DFT results

When a substitutional Au impurity at the Hg site (Au_{Hg}) (next to 4 I) in Cd2Hg2Cl3I5 (space group Pmm2) (1 of 4 replaced) is calculated with PBE+D3 (remark: doubtful), the M_tot per cell is 0.101 Bohr magnetons and the largest local magnetic moment (spin contribution) is 0.022 Bohr magnetons.
When a 2D sheet of skippenite (Bi2Se2Te) (space group R-3m) (1L) is calculated with r²SCAN+D3(BJ), the CBM depth below vacuum is 4.62 eV.
When Zn4TeSeO2 (space group P-42m) is calculated with MACE-MPA-0 (machine-learned potential), the heat of formation is -0.88 eV/atom.
When a (010)-oriented surface of Ni3AgZn4 (space group Cmmm) (18.0 Å thick) is calculated with MACE-MPA-0 (machine-learned potential), the surface energy γ is 1.57 J/m².
We ran MS2 on a sheet of 1T-HfS2 (space group P-3m1) (2 layers) and found that its E_vac − E_VBM is 6.61 eV.
We ran PET-OMat-S+D3(BJ) (machine-learned potential) on ZnGeN2 (space group R3m) and found that its elastic modulus C44 is 69.25 GPa.
When Ga2NP (space group R3m) is calculated with r²SCAN+rVV10 (remark: doubtful: it includes the strain energy of another functional's geometry), the heat of formation is -0.33 eV/atom.
We ran GGA-PBEsol on RuCuAl4 (space group P4/mmm) and found that its a-axis lattice constant is 4.112 Å, its unit cell dimension c is 5.783 Å, its ρ_calc is 4.629 g/cc, its ⟨d_NN⟩ is 2.510 Å and its closest atom–atom distance is 2.509 Å.
When MgSn3O4 (space group I4mm) is calculated with MACE-MPA-0+D3(BJ) (machine-learned potential), the elastic modulus C11 is 158.7 GPa, the elastic modulus C12 is 15.06 GPa, the elastic modulus C13 is 22.52 GPa, the elastic modulus C33 is 28.18 GPa and the elastic modulus C44 is 3.79 GPa.
We ran GGA-PBE on a (010)-oriented surface of RuRhCoAl3 (space group Amm2) (6.2 Å thick) and found that its density of states within about 0.2 eV of the Fermi energy is 0.774 states/eV per atom.
We ran GGA-PBE on a (010)-oriented surface of CoAgCu (space group P2_1/m) (4.0 Å thick) and found that its density of states within about 0.2 eV of the Fermi energy is 0.873 states/eV per atom, its near-E_F spin polarization is -59.96 % and its largest local magnetic moment (spin contribution) is 1.909 Bohr magnetons.
We ran GGA-PBEsol on eta-Hf3N2 (space group R-3m) and found that its density of states within about 0.4 eV of the Fermi energy is 0.397 states/eV per atom.
When a (11-20)-oriented surface of Ca2P (space group R-3m) (6.2 Å thick) is calculated with GGA-PBE, the density of states within about 0.2 eV of the Fermi energy is 0.578 states/eV per atom.
We ran MACE-MPA-0+D3(BJ) (machine-learned potential) on a 2D sheet of SnF4 (space group I4/mmm) (1L) and found that its cleavage energy E_cl is 0.20 J/m².
When a neutral C vacancy (site 3 of 3) in Pb2Si3C5 (space group C2) (30-atom cell, from the pure elements) is calculated with SCAN (remark: doubtful: it includes the strain energy of another functional's geometry), the E_f is 1.35 eV.
Measurements on AlAs (F-43m) find a band gap of 2.16 eV (298 K). When cubic AlAs is calculated with PBEsol+D3, the calculated maximum gap around the Fermi energy is 1.333 eV and the calculated energy of the lowest unoccupied state relative to the highest occupied state is 1.333 eV.
When the (010) surface of Ru2PSb (space group Pmn21) (19.4 Å film) is calculated with r²SCAN+SOC, the workfunction is 4.48 eV.
We ran DFT-LDA on a neutral Se-on-S antisite (next to 3 Mo) in TaMoS2Se2 (space group P3m1) (24-atom cell) and found that its density of states within about 0.4 eV of the Fermi energy is 0.351 states/eV per atom.
We ran MACE-MPA-0 (machine-learned potential) on a neutral missing W atom (v_{W}) in WMoN2 (space group Pmm2) (supercell size: 32 atoms, reference: pure elements) and found that its E_f is 0.08 eV.
When a (001)-oriented surface of α-PbO2-type GeO2 (space group Pbcn) (9.7 Å thick) is calculated with GGA-PBE, the CBM depth below vacuum is 5.29 eV.
We ran r²SCANh on a (11-20)-oriented surface of Mg2Zn2S3Se (space group P3m1) (7.9 Å thick) and found that its E_vac − E_VBM is 6.60 eV.
We ran GGA-PBE on a (0001)-oriented surface of Ag (space group R-3m) (4.9 Å thick) and found that its ⟨d_NN⟩ is 2.913 Å, its film thickness (nucleus to nucleus) is 2.453 Å and its closest atom–atom distance is 2.913 Å.
When ilmenite MgSnO3 is calculated with rigid-ion Morse (force field), the shear modulus (VRH average) is 68.89 GPa, the E_VRH is 179.2 GPa, the elastic modulus C11 is 286.4 GPa, the elastic modulus C12 is 115.7 GPa, the elastic modulus C13 is 84.25 GPa and the elastic modulus C33 is 225.7 GPa.
We ran GGA-PBEsol on a (11-20)-oriented surface of CdZnO2 (space group P3m1) (8.4 Å thick) and found that its calculated E_g is 0.75 eV.